[RPBE] half-Heusler SnAuSc (remark: without LO-TO splitting): highest-frequency Γ mode without LO–TO splitting = 190 1/cm
[r2SCAN] MoTiZr2N4 (I-4m2), biaxially strained by -1% in the (001) plane: a-axis length = 4.416 angstrom, unit-cell parameter c = 8.855 angstrom, crystallographic density D_x = 7.352 g/cm³, average nearest-neighbor distance = 2.180 angstrom, minimum first-shell distance around Mo = 2.209 angstrom, largest Mo–ligand distance in the first coordination shell = 2.225 angstrom